Pb<sub>2</sub>Mn [No. 140] was studied in HSE06 hybrid DFT, where its near-Fermi-level density of states (DOS, window half-width ≈ 0.2 eV) equals 0.443 states/eV per atom and its highest spin moment of any atom equals 4.537 Bohr magnetons. Within DFT-LDA, SnGe<sub>6</sub>C [No. 160] is found to have a near-Fermi-level density of states (DOS, window half-width ≈ 0.2 eV) of 0.037 states/eV per atom. SnPd<sub>5</sub>Y [No. 123] was studied in OFR2, where its near-Fermi-level density of states (DOS, window half-width ≈ 0.2 eV) equals 0.183 states/eV per atom. Within DFT (PBEsol), PtPdAl2 [Fm-3m] is found to have a near-Fermi-level density of states (DOS, window half-width ≈ 0.2 eV) of 0.323 states/eV per atom, an average v<sub>F</sub> of 9.879 10⁵ m/s, a Hill shear modulus of 50.36 GPa, a Young's modulus E in the Hill approximation of 138.7 GPa, a c<sub>11</sub> of 215.1 GPa and a c<sub>12</sub> of 173.8 GPa. Within optB86b-vdW, CaRh2TlSn [I4mm] (at 5 GPa) is found to have a near-Fermi-level density of states (DOS, window half-width ≈ 0.2 eV) of 0.422 states/eV per atom. Within MS2, SnGe<sub>4</sub>C [No. 119] (remark: doubtful: the average over energy may be far from the value at the Fermi level itself, and can even change the other way) is found to have a near-Fermi-level density of states (DOS, window half-width ≈ 0.2 eV) of 0.180 states/eV per atom. delta-Al<sub>3</sub>Pd<sub>2</sub> was studied in LDA (VWN), where its near-Fermi-level density of states (DOS, window half-width ≈ 0.2 eV) equals 0.235 states/eV per atom. Within HSE06 hybrid DFT, In<sub>3</sub>ZnLa<sub>2</sub> [No. 8] is found to have a near-Fermi-level density of states (DOS, window half-width ≈ 0.2 eV) of 0.655 states/eV per atom. Sc<sub>3</sub>As<sub>2</sub>S [No. 164] (+2.4% biaxial strain in the (0001) plane) was studied in rSCAN, where its near-Fermi-level density of states (DOS, window half-width ≈ 0.2 eV) equals 0.317 states/eV per atom. ZnAu<sub>4</sub>Li<sub>3</sub> [No. 123] was studied in rSCAN, where its near-Fermi-level density of states (DOS, window half-width ≈ 0.2 eV) equals 0.247 states/eV per atom. Within HSE06 hybrid DFT, Cu<sub>3</sub>Li<sub>5</sub> [No. 123] (on the lattice of Au5Cu3) is found to have a near-Fermi-level density of states (DOS, window half-width ≈ 0.2 eV) of 0.319 states/eV per atom. Within HSE06 hybrid DFT, Cu<sub>2</sub>CoBaO<sub>4</sub> [No. 123] (remark: doubtful: the cells may be in different spin or electronic states, so their differences needn't come from the stated change) is found to have a near-Fermi-level density of states (DOS, window half-width ≈ 0.2 eV) of 0.108 states/eV per atom, a DOS spin polarization near E<sub>F</sub> of -91.47 % and a highest spin moment of any atom of 1.779 Bohr magnetons. Zn<sub>6</sub>ZrSc [No. 187] (on the lattice of YZrZn6) was studied in r2SCAN meta-GGA, where its near-Fermi-level density of states (DOS, window half-width ≈ 0.2 eV) equals 0.438 states/eV per atom. Within MS2, LaYCuZn [F-43m] is found to have a near-Fermi-level density of states (DOS, window half-width ≈ 0.2 eV) of 0.915 states/eV per atom and an average v<sub>F</sub> of 3.373 10⁵ m/s. Within HSE06 hybrid DFT, GaAgPt<sub>2</sub> [No. 123] is found to have a near-Fermi-level density of states (DOS, window half-width ≈ 0.2 eV) of 0.179 states/eV per atom and an average v<sub>F</sub> of 13.27 10⁵ m/s. ZnAg<sub>2</sub>Hf [No. 225] was studied in MS0, where its near-Fermi-level density of states (DOS, window half-width ≈ 0.2 eV) equals 0.343 states/eV per atom and its average v<sub>F</sub> equals 6.641 10⁵ m/s.